Simulation summary

Calculations on Al$_7$PAs$_2$Sb$_4$ (space group R3m, no. 160) (pressure: 2 GPa) with r2SCAN0 yield a calculated VBM–CBM gap of 2.04 eV.
With r2SCAN, we obtain for Nb$_4$AgCu$_3$O$_{12}$ (space group P1, no. 1) a calculated VBM–CBM gap of 0.79 eV.